Crystal; System; Method; Remark; Result
MgCl2 on H-MoTe2 (antiparallel heterobilayer, AbA AcB stacking); sites lettered from the bottom, anions in capitals, strained to a common lattice; optB86b-vdW; not checked against measurements; dipole potential step (upper vacuum relative to lower vacuum) 107.8 mV
4-layer WS2 with AbA CaC AcA CbC stacking; sites lettered from the bottom, anions in capitals; HSE06-D3(BJ) on r²SCAN+rVV10 geometries; not checked against measurements; "dipole potential step (upper vacuum relative to lower vacuum) 0.0 mV; out-of-plane polarization P_2D (positive upward) 0.000 pC/m"
bilayer of WSSe (S-W-Se from the bottom) on MoSSe (S-Mo-Se from the bottom) in AbA CaC stacking; sites lettered from the bottom, anions in capitals, strained to a common lattice; optB86b-vdW; not checked against measurements; "dipole potential step (upper vacuum relative to lower vacuum) 1475.6 mV; ω_shear (rigid layers) 16.5 1/cm; rigid-layer breathing mode frequency 29.8 1/cm"
an antiparallel bilayer of PtSe2 on HfSe2 midway between AbC AcB and AbC BaC stacking; sites lettered from the bottom, anions in capitals, strained to a common lattice; optB86b-vdW; not checked against measurements; dipole potential step (upper vacuum relative to lower vacuum) -59.5 mV
4-layer stack of InSe in AbbA BccB CbbC AccA stacking; sites lettered from the bottom, anions in capitals; HSE06-D3(BJ) on r²SCAN+rVV10 geometries; not checked against measurements; "dipole potential step (upper vacuum relative to lower vacuum) 0.0 mV; out-of-plane polarization P_2D (positive upward) 0.000 pC/m"
bilayer PtSe2 (antiparallel, AbC AcB stacking); under a vertical pressure of 1 GPa, sites lettered from the bottom, anions in capitals; rev-vdW-DF2; not checked against measurements; "dipole potential step (upper vacuum relative to lower vacuum) 98.0 mV; ω_shear (rigid layers) 20.9 1/cm; rigid-layer breathing mode frequency 33.4 1/cm; V_top − V_bottom (mean electrostatic potential at each layer's atoms) 83.3 mV"
5-layer stack of BN in Ab Ca Ac Ca Ab stacking; sites lettered from the bottom, anions in capitals; HSE06-D3(BJ) on r²SCAN+rVV10 geometries; not checked against measurements; "dipole potential step (upper vacuum relative to lower vacuum) 0.0 mV; out-of-plane polarization P_2D (positive upward) 0.000 pC/m"
AbA-BcB stacking configuration of an R-type WS2-on-MoS2 bilayer; sites lettered from the bottom, anions in capitals, strained to a common lattice; rev-vdW-DF2 in Quantum ESPRESSO on VASP's geometries; not checked against measurements; dipole potential step (upper vacuum relative to lower vacuum) -25.2 mV
a bilayer of α-In2Se3 (fourfold side down) on α-In2Se3 (fourfold side up) in AcBbA BcCaB stacking; at -2% biaxial strain, sites lettered from the bottom, anions in capitals; HSE06-D3(BJ) on r²SCAN+rVV10 geometries; "not checked against measurements; a layer's own planes slip at some shifts, so it may keep its form only by symmetry"; dipole potential step (upper vacuum relative to lower vacuum) -5.2 mV
pair of parallel-oriented MoSi2N4 septuple layers stacked AbBcBbA BcCaCcB from bottom to top; sites lettered from the bottom, anions in capitals; r²SCAN+rVV10; not checked against measurements; "dipole potential step (upper vacuum relative to lower vacuum) 129.3 mV; V_top − V_bottom (mean electrostatic potential at each layer's atoms) 126.3 mV; sheet density of electrons donated by the lower layer to the upper layer -2.61 ×10¹² cm⁻²"
H-MoSTe/MoSe2 van der Waals bilayer (AbA BaB, upper layer ordered S-Mo-Te from the interface); sites lettered from the bottom, anions in capitals, strained to a common lattice; rev-vdW-DF2; not checked against measurements; "dipole potential step (upper vacuum relative to lower vacuum) 1375.1 mV; ω_shear (rigid layers) 16.6 1/cm; rigid-layer breathing mode frequency 31.8 1/cm"
antiparallel bilayer of CdI2-type PbCl2 on InSe in AbbA AcB stacking; sites lettered from the bottom, anions in capitals, strained to a common lattice; rev-vdW-DF2; not checked against measurements; dipole potential step (upper vacuum relative to lower vacuum) 26.2 mV
4-layer MoSe2 van der Waals homostructure in AbA-CaC-AcA-CaC registry; sites lettered from the bottom, anions in capitals; HSE06-D3(BJ) on r²SCAN+rVV10 geometries; not checked against measurements; "dipole potential step (upper vacuum relative to lower vacuum) 47.0 mV; out-of-plane polarization P_2D (positive upward) 0.416 pC/m"
5-layer stack of MoS2 in AbA BcB CaC AcA CaC stacking; sites lettered from the bottom, anions in capitals; HSE06-D3(BJ) on r²SCAN+rVV10 geometries; not checked against measurements; "dipole potential step (upper vacuum relative to lower vacuum) -103.1 mV; out-of-plane polarization P_2D (positive upward) -0.913 pC/m"
bilayer of H-WSTe (Te-W-S from the bottom) on MoSe2 midway between AbA BcB and AbA CaC stacking; sites lettered from the bottom, anions in capitals, strained to a common lattice; HSE06-D3(BJ) on r²SCAN+rVV10 geometries; not checked against measurements; dipole potential step (upper vacuum relative to lower vacuum) -1407.2 mV
2L H-MoTe2 (parallel, AbA BcB); at +2% biaxial strain, sites lettered from the bottom, anions in capitals; HSE06-D3(BJ) on r²SCAN+rVV10 geometries; not checked against measurements; dipole potential step (upper vacuum relative to lower vacuum) -60.6 mV
bilayer of WSSe (S-W-Se from the bottom) in AbA BaB stacking; sites lettered from the bottom, anions in capitals; rev-vdW-DF2; not checked against measurements; "dipole potential step (upper vacuum relative to lower vacuum) 1365.5 mV; ω_shear (rigid layers) 16.7 1/cm; rigid-layer breathing mode frequency 28.9 1/cm"
bilayer of MoSSe (S-Mo-Se from the bottom) on MoSe2 midway between AbA BaB and AbA CbC stacking; sites lettered from the bottom, anions in capitals, strained to a common lattice; rev-vdW-DF2; not checked against measurements; dipole potential step (upper vacuum relative to lower vacuum) 627.1 mV
bilayer SnSe2 (antiparallel, AbC AcB stacking); at -2% biaxial strain, sites lettered from the bottom, anions in capitals; HSE06-D3(BJ) on r²SCAN+rVV10 geometries; not checked against measurements; dipole potential step (upper vacuum relative to lower vacuum) 9.1 mV
stack of α-In2Se3-type In2S3 (fourfold side up), α-In2Se3-type In2S3 (fourfold side down) and α-In2Se3-type In2S3 (fourfold side down) (bottom to top) in AcBbA BcCaB CaAbC stacking; sites lettered from the bottom, anions in capitals; DFT (LDA); "not checked against measurements; rough, as the gap is nearly or fully closed"; "dipole potential step (upper vacuum relative to lower vacuum) -1094.6 mV; out-of-plane polarization P_2D (positive upward) -9.692 pC/m"
bilayer ZrSe2 (antiparallel, AbC AcB stacking); under a vertical pressure of 4 GPa, sites lettered from the bottom, anions in capitals; HSE06-D3(BJ) on r²SCAN+rVV10 geometries; not checked against measurements; dipole potential step (upper vacuum relative to lower vacuum) 70.8 mV
a 4-layer stack of WSe2 in AbA CaC BcB CbC stacking; sites lettered from the bottom, anions in capitals; HSE06-D3(BJ) on r²SCAN+rVV10 geometries; not checked against measurements; "dipole potential step (upper vacuum relative to lower vacuum) 91.7 mV; out-of-plane polarization P_2D (positive upward) 0.812 pC/m"
bilayer of WSSe (Se-W-S from the bottom) on WSe2 in AbA AbA stacking; sites lettered from the bottom, anions in capitals, strained to a common lattice; optB86b-vdW; not checked against measurements; dipole potential step (upper vacuum relative to lower vacuum) -710.5 mV
AbA-BcB stacking configuration of an R-type MoSe2-on-WSe2 bilayer; sites lettered from the bottom, anions in capitals, strained to a common lattice; rev-vdW-DF2 in Quantum ESPRESSO on VASP's geometries; not checked against measurements; dipole potential step (upper vacuum relative to lower vacuum) -91.3 mV
AbA CbC-stacked heterobilayer of Janus H-WSTe (Te-W-S from bottom to top) on WSe2; sites lettered from the bottom, anions in capitals, strained to a common lattice; rev-vdW-DF2; not checked against measurements; "dipole potential step (upper vacuum relative to lower vacuum) -1275.2 mV; ω_shear (rigid layers) 7.3 1/cm; rigid-layer breathing mode frequency 23.0 1/cm"